Computed values

We ran r²SCAN+rVV10 on a sheet of Co2NiTe6 (space group P-31m) (1 layer) and found that its energy of cleavage is 0.65 J/m².

When an ultrathin sheet of As₂O₃ (space group No. 5) (4L) is calculated with r²SCAN+D3(BJ), the energy of cleavage is 0.25 J/m².

When a sheet of Sc2Se3 (space group P-3m1) (2 layers) is calculated with PET-OMAD-S+D3(BJ) (machine-learned potential), the energy of cleavage is 0.60 J/m².

We ran HSE06+D3 on an ultrathin sheet of Hf₂SnSSe₅ (space group No. 8) (2L) and found that its energy of cleavage is 0.23 J/m².

When an ultrathin sheet of ZrSe₂Cl₂ (space group No. 12) (2L) is calculated with PET-OMAD-S+D3(BJ) (machine-learned potential), the energy of cleavage is 0.50 J/m².

When an ultrathin sheet of Po₂Bi₂S (space group No. 166) (2L) is calculated with DFT-LDA, the energy of cleavage is 0.38 J/m².

We ran MACE-MPA-0+D3(BJ) (machine-learned potential) on an ultrathin sheet of ordered W₀.₅Mo₀.₅S₀.₅Se₁.₅ (space group No. 26) (3L) and found that its energy of cleavage is 0.52 J/m².

When an ultrathin sheet of ordered Hf₀.₅Zr₀.₅VSe₄ (space group No. 12) (number of layers: 1) is calculated with r²SCAN+D3(BJ), the energy of cleavage is 0.40 J/m².

When an ultrathin sheet of Th₂S₂SeH₂ (space group No. 166) (2L) is calculated with r²SCAN+D3(BJ), the energy of cleavage is 0.32 J/m².

When an ultrathin sheet of NbSe₅ (space group No. 63) (2L) is calculated with r²SCAN+D3(BJ), the energy of cleavage is 0.33 J/m².

When an ultrathin sheet of TiSn₃S₂Se₆ (space group No. 8) (2L) is calculated with rVV10, the energy of cleavage is 0.40 J/m².

When an ultrathin sheet of PbZnTe₂ (space group No. 160) (2L) is calculated with r²SCAN+D3(BJ), the energy of cleavage is 0.27 J/m².

When a sheet of HfPt4S2Se8 (space group Cm) (2 layers) is calculated with rVV10, the energy of cleavage is 0.43 J/m².

We ran rev-vdW-DF2 on an ultrathin sheet of HfS₂Cl₂ (space group No. 12) (2L) and found that its energy of cleavage is 0.25 J/m².

When an ultrathin sheet of Ga₂SnI₆ (space group No. 146) (2L) is calculated with r²SCAN+D3(BJ), the energy of cleavage is 0.17 J/m².

We ran SevenNet-0+D3(BJ) (machine-learned potential) on an ultrathin sheet of Sn₃ZnO₄ (space group No. 38) (number of layers: 1) and found that its energy of cleavage is 0.38 J/m².

When an ultrathin sheet of HgGaTeI (space group No. 156) (number of layers: 1) is calculated with HSE06+D3, the energy of cleavage is 0.17 J/m².

When an ultrathin sheet of InAlS₃ (space group No. 36) (3L) is calculated with r²SCAN+rVV10, the energy of cleavage is 0.28 J/m².

When an ultrathin sheet of CuGeO₃ (space group No. 12) (number of layers: 1) is calculated with MACE-MPA-0+D3(BJ) (machine-learned potential) (remark: not the ground state), the energy of cleavage is 0.56 J/m².

When an ultrathin sheet of ordered TlOCl₀.₅Br₀.₅ (space group No. 25) (3L) is calculated with SevenNet-0+D3(BJ) (machine-learned potential), the energy of cleavage is 0.23 J/m².

When an ultrathin sheet of NaCN₄H₃O (space group No. 51) (number of layers: 1) is calculated with HSE06+D3, the energy of cleavage is 0.87 J/m².

We ran rVV10 on an ultrathin sheet of HgTeCl (space group No. 2) (number of layers: 1) and found that its energy of cleavage is 0.46 J/m².

When an ultrathin sheet of HfSSe (space group No. 12) (2L) is calculated with PET-MAD-S 1.6+D3(BJ) (machine-learned potential), the energy of cleavage is 0.35 J/m².

We ran r²SCAN+D3(BJ) on an ultrathin sheet of SiP (space group No. 160) (2L) and found that its energy of cleavage is 0.32 J/m².